First-principles data

Compound & Case & Method & Remark & +1/-1 charge-state transition level measured downward from the CBM (each charge at its preferred site, non-hydride configurations excluded at -1) [eV] & EC − ε(+1/-1) with each charge state at its lowest-energy site [eV] \\
\hline
H interstitial in low-density amorphous InGaZnO4 (5.53 g/cm³) & N = 168 atoms, sample 6 & HISS & a learned potential made the glass; not checked against measurements & -0.43 & -0.16 \\